Calculated properties

NiSi (Pnma, orthorhombic), C-H pair (C off-centre on a vacant Ni site and interstitial H), MnP type structure, 96-site supercell by r2SCAN (remark: not checked against measurements; may include binding to the vacancy beside C; the interaction reaches far, so further shells and periodic images may matter) -> binding energy E<sub>b</sub> in the most energetically favorable arrangement identified (positive values indicate attraction) 0.934 eV
InAlP2 (P-4m2), interstitial Li by r2SCAN -> Bader charge of the Li atom in charge state +1 0.86 e
zeta-Nb<sub>2</sub>O<sub>5</sub>, Se<sub>O</sub>, on the 8f site with 2 Nb neighbours at a mean 1.94 Å by DD-RSH-CAM (remark: an unsure finite-size correction) -> (6+/4+) CTL above the VBM 3.13 eV, (6+/4+) CTL below the CBM 1.68 eV
rutile TiO<sub>2</sub> (P4<sub>2</sub>/mnm, tetragonal), Pd<sub>Ti</sub>, charge -2, spin 1, about D2h symmetry, nucleus: O with 2 Ti at 1.86 Å and 1 Pd at 2.10 Å, 2.1 Å from the atom with the most spin, mean of 2 alike by HSE06 -> p contribution to the site's PAW-sphere spin magnetisation 0.030 electrons
atomic H coadsorbed with 5.9 preadsorbed CO per nm² on Ru(10-15), 1.69 nm² cell by rev-vdW-DF2 (remark: this method missed its lab check on clean surfaces) -> reaction energy of formation from gaseous H<sub>2</sub> -0.61 eV
wurtzite ZnO(10-10), initially bare, with O replaced by 2 F at 6.0 per nm², recoil ejection of ZnF from the surface, kick along the outward normal to the group ZnF as a whole with ligands that it shared with its neighbours, which has 1 Zn-O, 2 Zn-F and 1 F-Zn bonds to the surface and whose Zn lies 0.75 Å below the highest atom, 1.34 nm² cell at 0 K, one trajectory after a recoil of 12.09 eV by r²SCAN molecular dynamics (remark: may be off, as the trajectory didn't conserve energy well) -> potential energy change at 95.9 fs 6.38 eV, potential energy change at 121.77 fs 7.10 eV, potential energy change at 156.18 fs 7.60 eV
reaction MoO2(acac)2(g) + 5/6 NH3(g) → Mo(s) + 7/4 Hacac(g) + 5/4 CO(g) + 5/12 N2(g) + 5/4 H2O(g), Hacac: acetylacetone (enol), acac: acetylacetonate by ωB97M-V with measured sublimation enthalpies (remark: this method missed its lab check) -> reaction enthalpy at 298 K 0.97 eV
otherwise unpassivated AlSb(110) surface, reaction PH3(g) + CH3* → PH2* + CH4(g) (exchange with a surface group; the molecule's H atom bonds to the surface group's C atom, and the rest of the molecule stays on the surface) at a surface Al atom, a neighbouring Sb bears H, 1.61 nm² cell by rev-vdW-DF2//r²SCAN+rVV10 (remark: not checked against measurements; the barrier may be largely the molecule's release from another site) -> activation energy from the adsorbed state 1.21 eV, saddle-point energy relative to the separated reactants 0.29 eV, E<sub>b</sub>,rev referenced to the adsorbed products 0.85 eV
amorphous In-Ga-Zn oxide (In:Ga:Zn = 1:3:6), Zn atom (with a share of the trapped electrons; neighbours O at 1.93 and 1.98 Å; nearest metal Zn at 2.47 Å; 1.63 Å from the defect) at an O vacancy with one H 4.2 Å away (charge -1; as H on metal; the missing O was bonded to 1 Ga and 3 Zn; the metals nearest to the vacant site are Zn at 1.4 Å, Zn at 1.4 Å, Zn at 1.6 Å, Zn at 3.4 Å and Zn at 3.4 Å) by r2SCAN (remark: not checked against measurements; a learned potential made the glass; metals trap two of the electrons, and in HSE06 such forms are almost never as stable as charge +1; without the cell's charged background, about 0.2 eV higher per unit of positive charge; with the core hole its sign may differ) -> Zn 1s binding energy shift in the initial-state approximation, relative to the Zn mean in the pristine film 0.88 eV, initial-state chemical shift of the Zn 1s XPS binding energy from the same atom's defect-free value 0.62 eV
α-cristobalite SiO2(101) with 4.9 single silanols per nm², reaction O-Mg(C5H5)* + N2H4 → O-Mg(NHNH2)* + CpH (co-reactant's ligand exchange; following O-H* + MgCp2 → O-Mg(C5H5)* + CpH; the grafted Mg is bonded to one O and one OH of the surface), 1.63 nm² cell by HSE06-D3(BJ)//r²SCAN+rVV10 (remark: not checked against measurements) -> initial-state adsorption energy ΔE<sub>ads</sub> (negative if energetically favourable) -1.06 eV, ΔE from infinitely separated reactants to infinitely separated products for the best of the sites tested 1.20 eV
initially bare ZrN(100) after substitution of 7.2 N per nm², each by 2 O, removal of one surface atom as NO(g), 0.84 nm² cell by rev-vdW-DF2//r²SCAN+rVV10 (remark: not checked against measurements; a rebuilt layer, which a real surface needn't reach; an upper bound) -> lowest-energy removal cost among the sites examined, any ligands taken off the surface 10.38 eV
substitutional Li on the Nb site in amorphous NbN, mean over sites by RPBE on r²SCAN geometries (remark: not checked against measurements; a learned potential made the glass) -> energy of substitution with Li and Nb chemical potentials taken from the bulk elements 0.15 eV
Si–Ge bond scission in aqueous Si(GeH<sub>3</sub>)<sub>2</sub>(OH)-GeH<sub>3</sub>, a molecular model of SiGe, by H2O with the aid of H<sub>3</sub>PO<sub>4</sub>, 3 further explicit waters, etchant at 1 mol/L, direct path with no adduct by LC-ωPBE-D3(BJ)/SMD//B3LYP-D4 (remark: this method missed its lab check) -> complexation free energy at 25 °C (reactant complex minus separated reactants) 7.0 kJ/mol, G<sub>rel</sub>(TS1) for Si-O formation, Si-Ge scission and H transfer (T = 25 °C, separated reactants = 0) 111.1 kJ/mol, G(intermediate) − G(separated reactants) at 25 °C (bond broken, new group on the center) 96.1 kJ/mol, Gibbs energy ΔG at 25 °C of transition state 2 (2 hydrogen transfers) referenced to infinitely separated reactants 91.1 kJ/mol, Gibbs energy ΔG of the post-reactive complex relative to the reactants at infinite separation (25 °C) -46.5 kJ/mol
SiHMe3 adsorbed on hydroxylated monoclinic HfO2(001), with 7.6 bridging OH per nm², coverage 0.95 per nm², intact by ωB97M-V//r²SCAN+rVV10 (remark: not checked against measurements) -> electronic adsorption energy ΔE<sub>ads</sub>, exothermic negative -0.73 eV
dissociation step *RhH(PF<sub>3</sub>)<sub>4</sub> → *RhH(PF<sub>3</sub>)<sub>3</sub> + *PF<sub>3</sub> on H/Rh(111) with 7.6 H atoms per nm² already on the surface, 1.57 nm² cell by RPBE//rev-vdW-DF2 (remark: it binds differently on the clean surface; the clean surface's value is doubtful) -> difference in gas-referenced transition-state energy between the covered and clean surfaces (covered − clean) -0.25 eV
sapphire (Al<sub>2</sub>O<sub>3</sub>), Be<sub>Al</sub>, net spin 3 μB at charge +2 and 2 μB at charge +1 by HSE06 (remark: the spin is unsure; from an extrapolated curve; such values missed their lab check) -> energy released on relaxing charge state +2 from the equilibrium geometry of charge state +1 to its own 1.15 eV, mean number of phonons emitted (Huang–Rhys factor) on relaxing in charge state +2 from the charge +1 geometry 17
an adatom of Ge on free-standing monolayer 2H-MoSe2 by r²SCAN+rVV10+SOC (remark: such values missed their lab check) -> acceptor ionization energy (0/-) 1.91 eV, (0/-) CTL below the CBM -0.45 eV, (0/-1) charge transition level relative to the vacuum level -3.57 eV
Co(tmeda)Cl<sub>2</sub>/Al(CH<sub>3</sub>)<sub>2</sub>Cl/H<sub>2</sub> thermal ALD of CoAl on Al/Co-terminated CoAl(110), doses: 10 Pa for 2 s then 100 Pa for 10 s then 100 Pa for 10 s, with 5 s purges, tmeda: tetramethylethylenediamine by a mean-field microkinetic model on r²SCAN+rVV10//rev-vdW-DF2 (worse than guessing on published processes) (remark: this model missed its lab check; the window may not be saturated; the model has no sink for the precursor's carbon, so any that stays limits growth; the slab's lower magnetic state isn't used) -> lowest deposition temperature within the ALD window, scanned from 50 to 400 °C 350 °C
reaction Ru(tmm)(CO)3* → Ru(CO)3* + tmm* on Al-terminated RuAl(100) precovered with 5.0 C2H5 per nm², 1.61 nm² cell, tmm: trimethylenemethane by rev-vdW-DF2 (remark: DFT didn't follow the whole path) -> length of the breaking Ru-C bond in the transition state 2.22 Å, magnitude of the TS imaginary frequency with the slab atoms held fixed 52 cm⁻¹, net adsorbate charge at the transition state from Bader analysis -1.76 e, ZPE(TS) − ZPE(reactant state) -0.05 eV
the reaction SiHCl3* → SiHCl2* + Cl* on Ru/Si-terminated CsCl-type RuSi(110) precovered with 12.3 O per nm², 0.97 nm² cell by rev-vdW-DF2 (remark: the layer has a lower arrangement that the search missed; the barrier may be too high, as the path starts above the reactants' lowest state; the surface itself rearranges; counts from the reactant's rearranged layer; the top may be too high, as its layer is in a higher form than the reactant's; the search may have missed a lower arrangement of the layer; may include a further rebuilding of the surface) -> length of the breaking Si-Cl bond in the transition state 2.37 Å, magnitude of the TS imaginary frequency with the slab atoms held fixed 98 cm⁻¹, net adsorbate charge at the transition state from Bader analysis -0.28 e, ZPE(TS) − ZPE(reactant state) -0.03 eV
a-Al<sub>2</sub>O<sub>3</sub>/a-InGaZn<sub>4</sub>O<sub>7</sub> stack, Zn atom (bonded to 4 O at 1.88 to 2.13 Å; 3.4 Å from the defect's centre; 4.0 Å into the amorphous InGaZn4O7 from the interface) at N on O's site with added H (charge +5; spin moment 1 μB; 6.7 Å into the amorphous InGaZn4O7 from the interface) in a stack by HSE06 ΔSCF (remark: atoms' shifts narrowly missed their lab check; one small model of the interface; the mean of any spin-split line; includes a wider rearrangement of the stack; an unsure alignment; atoms move off their sites) -> core-level shift (CLS) of Zn 2p from its mean binding energy inside the pristine (defect-free) amorphous InGaZn<sub>4</sub>O<sub>7</sub> 1.40 eV
wurtzite GaN (P6<sub>3</sub>mc, hexagonal), H<sub>i</sub>-O<sub>N</sub> pair, net spin 1 μB at charge +1 and 0 μB at charge 0, in a metastable form at charge +1 by HSE06 (remark: one charge is never the lowest (negative U); the pair isn't bound at some charges; such values missed their lab check) -> energy released on relaxing charge state +1 from the equilibrium geometry of charge state 0 to its own 0.91 eV, mean number of phonons emitted (Huang–Rhys factor) on relaxing in charge state +1 from the charge 0 geometry 22, effective phonon frequency ħΩ for charge state +1 in the +1/0 configuration coordinate diagram 38 meV, energy released on relaxing charge state 0 from the equilibrium geometry of charge state +1 to its own 1.23 eV, mean number of phonons emitted (Huang–Rhys factor) on relaxing in charge state 0 from the charge +1 geometry 25, effective phonon frequency ħΩ for charge state 0 in the +1/0 configuration coordinate diagram 47 meV
a-Si<sub>3</sub>N<sub>4</sub> surface model with 4.3 NH<sub>2</sub> sites and 4.3 NH sites per nm², etch step (*N)SiF3 + HF(g) + HF(g) → *NH + HF(g) + SiF4(g) (HF breaking the last Si-N back bond, with a second HF as the proton's relay; once the site has reacted with 2 HF), at the Si that starts bonded to F at 1.57, F at 1.58, F at 1.59 and N at 1.68 Å, whose 1.68 Å bond breaks, 1.16 nm² cell by RPBE//r²SCAN+rVV10 (remark: r2SCAN+rVV10 missed its lab check on barriers; a barrierless path may exist; a higher saddle may lie on the way; its edge-sharing tetrahedra may be unusually reactive; one patch of a glass that a learned potential made; one site of one small amorphous model; the reference surface relaxed to a lower form; the saddle covers only a later part of the step; the surface is metastable, as it has a lower form) -> relative TS energy (separated reactants = 0) 0.03 eV
rearranged form of fluorinated β-Ga2O3(010), with terminal F and bridging F, recoil ejection of O from the surface, kick along the outward normal to the O atom, which has 4 O-Ga bonds to the surface and lies 3.01 Å below the highest atom, 1.37 nm² cell at 0 K by r2SCAN -> pre-kick mean O-Ga bond length to the surface 2.01 Å, Bader effective charge of the struck oxygen atom before momentum transfer -1.30 e, mean Bader charge ⟨q_Ga⟩ of its bonding partners before the recoil 1.99 e
zincblende GaP (F-43m, cubic), Va<sub>P</sub>-Te<sub>P</sub> pair, charge +1, spin 1/2, about C1 symmetry, nucleus: Ga with 3 P at 2.36 to 2.44 Å and 1 Ga at 2.70 Å, 3.74 Å from the atom with the most spin by DD-PBE0 on HSE06 geometries (remark: this charge is never the stable one) -> Voronoi spin population of the atom 0.054 electrons
HfO<sub>2</sub>:(Ca,Nb) in the polar Pca2₁ phase, on 6.25% and 12.5% of cation sites respectively, stress-free, one quasi-random Hf26Nb4Ca2O64 cell, uniform polarization reversal through the tetragonal structure by r²SCAN+rVV10 (remark: not checked against measurements; the tetragonal structure is distorted) -> barrier height for polarization switching 60.5 meV per formula unit, end-point energy difference of the switching path (final minus initial) at fixed dopant arrangement -17.5 meV per formula unit, P<sub>s</sub> along c (ΔP/2) 52.8 μC cm⁻²
gas-phase reaction Hf(CH3O)(MeCp)2(CH3) + cyclo[OSiH2OSiH2OSiH2] → Hf(OSiH2OSiH2OSiH2OCH3)(MeCp)2(CH3), second reactant: a molecular model of a siloxane ring of three Si; surface modeled: silica by transition-state theory with Eckart tunneling on PBE0-D3(BJ)//ωB97X-D3(BJ) (remark: not checked against measurements; overstated, as the saddle lies below the reactants) -> log10 k<sub>HPL</sub> at 100 °C (k in cm³/molecule/s) -18.8, log10 k<sub>HPL</sub> at 200 °C (k in cm³/molecule/s) -18.5, log10 k<sub>HPL</sub> at 300 °C (k in cm³/molecule/s) -18.3, log10 k<sub>HPL</sub> at 400 °C (k in cm³/molecule/s) -18.1
a-In–Ga–Zn–O with cation ratio In:Ga:Zn = 1:1:2, O atom (bonded to 2 Ga and 1 Zn; 3.16 Å from the defect) at an O vacancy (charge 0; the missing O was bonded to 2 Ga and 1 Zn; nearest metals Zn at 1.5 Å, Ga at 1.8 Å, Ga at 2.1 Å, Zn at 3.1 Å and Zn at 3.3 Å) by r2SCAN (remark: such values missed their lab check; a learned potential made the glass; includes a lasting rearrangement of the glass) -> ¹⁷O quadrupole coupling C_Q (eQV_zz/h) 4.73 MHz, asymmetry η<sub>Q</sub> of the quadrupole coupling tensor 0.38
the sublimation HgI2(s) → HgI2(g), layered structure, space group P42/nmc, 8 formula units per primitive cell by r²SCAN+rVV10//rev-vdW-DF2 (remark: the same calculation in rev-vdW-DF2 missed its lab check on differences between like compounds) -> vibrationless sublimation energy Δ<sub>sub</sub>E at 0 K 89.9 kJ/mol, molar enthalpy of sublimation at T = 298 K 86.2 kJ/mol
rhombohedral Bi<sub>2</sub>Te<sub>3</sub>, Ti<sub>Bi</sub>, in the growth that favours it most, with chemical potentials relative to the elements of -1.61 eV for Ti and 0 eV for Bi by r²SCAN+rVV10 with HSE06 band edges (remark: the defect may not keep this charge in a larger cell; not checked against measurements) -> E<sub>f</sub>(q = -2, E<sub>F</sub> = E<sub>VBM</sub>) 2.94 eV
Al<sub>2</sub>MgO<sub>4</sub> spinel (Fd-3m, cubic), Ca<sub>Al</sub> by HSE06 (remark: a lower state may be missing; not checked against measurements) -> ZPL position for electron capture by a center of charge 0 6.37 eV, structural relaxation energy after a defect of charge 0 captures an electron 1.11 eV, mean phonon energy ħω for electron capture at q = 0 75 meV, HR factor S, lower limit (e⁻ capture, charge state 0) 14.7, classical ΔE<sub>b</sub> for nonradiative electron capture at charge 0 6.24 eV, emission peak energy for radiative electron capture in charge state 0 5.26 eV
antiparallel bilayer of GaSe-type InTe midway between AbbA BaaB and AbbA CbbC stacking, sites lettered from the bottom, anions in capitals by optB86b-vdW (remark: not checked against measurements; sensitive to the choice of valence shells) -> energy relative to AbbA BaaB stacking 20.69 meV per unit cell, d<sub>int</sub> (distance between the layers' facing atomic planes) 3.399 Å